Calculated properties

r2SCAN+rVV10 predicts that a film of hexagonal Co(0001) on BaMg2As2(10-11) (remark: this method failed a lab check: work of separation) has an ideal work of separation of 1.41 J/m².
r2SCAN+rVV10 predicts that I4/mcm Mo2B(101) on I4/mcm W2B(101), fit 2 has an ideal work of separation of 7.48 J/m², a smallest cross-interface atomic separation of 2.17 angstrom and a work function difference (Mo2B minus W2B) of -0.341 eV.